Simulation summary

Crystal & Symmetry & Case & Method & Remark & Result \\
\hline
zircon-type ZrSiO₄ & - & boron dopant on an oxygen site (B_O), chemical potentials referenced to the elemental phases & HSE06 & an unsure finite-size correction; not checked against measurements & defect formation energy of the +5 charge state for EF at the valence band edge -8.39 eV \\
tetragonal lead titanium oxide & P4mm & platinum dopant on a titanium site (Pt_Ti), under the most favourable growth conditions for the dopant, Δμ_Pt = -0.12 eV and Δμ_Ti = -8.05 eV relative to the elemental phases & r²SCAN with HSE06 band edges & not checked against measurements & defect formation energy of the 0 charge state for EF at the valence band edge 1.25 eV; defect formation energy of the -1 charge state for EF at the valence band edge 3.05 eV; defect formation energy of the -2 charge state for EF at the valence band edge 4.67 eV; defect formation energy of the -3 charge state for EF at the valence band edge 6.99 eV; defect formation energy of the -4 charge state for EF at the valence band edge 8.81 eV; E_form (EF at midgap) 1.25 eV \\